First-principles data

The (331) surface of NiCuBe2 (Fm-3m) (no spin) was studied in DFT-r2SCAN, where its work function equals 4.8 eV.

Within DFT-r2SCAN, ScSe(10-10) surface (P6₃/mmc) is found to have a work function of 3.3 eV.

Within DFT-r2SCAN, Ta₄PtP(100) surface (P4/mcc) is found to have a work function of 4.1 eV.

Ba₃GeO(211) surface (Pm-3m) was studied in r2SCAN+rVV10, where its work function equals 2.2 eV.

The (11-1) surface of YThB5 (P21/c) was studied in DFT-r2SCAN, where its work function equals 2.7 eV.

The (11-21) surface of BaRu3Ge2 (P6/mmm) was studied in DFT-r2SCAN, where its work function equals 3.7 eV.

W₂Mo₅Tc₄RuAl₂(110) surface (P4/mmm) was studied in DFT-PBEsol, where its work function equals 4.8 eV.

ScCd₂(0001) surface (P6₂22) was studied in DFT-r2SCAN, where its work function equals 3.9 eV.

Within DFT-r2SCAN, the (010) surface of V2Rh2Ge9 (Imm2) is found to have a work function of 4.6 eV.

Sn₂As(02-21) surface (P-3m1) was studied in r2SCAN+rVV10, where its work function equals 4.2 eV.

The (10-11) surface of K6O (P63/m) was studied in DFT-r2SCAN, where its work function equals 2.2 eV.

VW(110) surface (Pm-3m) was studied in DFT-r2SCAN, where its work function equals 4.9 eV.

CaZr₂MoIn₂(001) surface (P4/mmm) was studied in DFT-PBEsol, where its work function equals 2.5 eV.

Within DFT-r2SCAN, K₂GeH₂(011) surface (P-1) is found to have a work function of 2.0 eV.

In experiments on Ga (Cmce), the work function is 4.35 eV (polycrystal, 273 K, photoemission). Ga(110) surface (Pnnm) was studied in DFT-r2SCAN, where its work function equals 4.2 eV.

Within DFT-r2SCAN, TaWSi₄(102) surface (P4/nmm) is found to have a work function of 5.0 eV.